When the (130) face of LiInW₂O₈ (#15) (top layer O (out of LiO), then a half layer of O, a half layer of In₂W₂O₂, O, a half layer of O, O, O, Li (out of LiO) and WO, from the bulk band edges) is calculated with HSE, the ionization energy is 9.38 eV.